Computed values

crystal	case	functional	remark	charge state stable for all Fermi levels in the Ge band gap [e]
O-vacancy defect near the interface between Al2O3 and Ge(001)	Al2O3 on the top face of Ge(001), site bonded to 3 Al in the amorphous Al2O3, 6.0 Å from interface 1	TASK	one site in one model; shallow levels aren't counted; includes a wider rearrangement of the stack; a lower structure may be missing	2
O-vacancy defect near the interface between GeO2 and Ge(001)	d = 1.9 Å from interface 1 into a-GeO2, local coordination 2 × Ge	HISS	one site in one model; shallow levels aren't counted	0.00
a Ge dangling bond (backed by three Ge) with N in place of the Ge near the interface of SiO2 on Ge(001)	1.0 Å into the Ge from interface 2	DFT-r2SCAN	one site in one model; shallow levels aren't counted	0.00
interstitial O near the Ge(001)/HfO2 interface	0.5 Å into the Ge from interface 1, the upper (001) face of Ge against HfO2, bonded to 2 Ge at charge +2, bonded to 1 Ge + 1 Hf at charge -2	DFT-r2SCAN	one site in one model; shallow levels aren't counted; includes a wider rearrangement of the stack	0.00